Calculated properties

PBEsol gives BaSrAl2Ga2O8 in P-3 (+0.5% isotropic strain within the (0001) plane) an energy relative to the unstrained cell of 0.478 meV/atom and a mean in-plane stress, positive in tension of 1.092 GPa.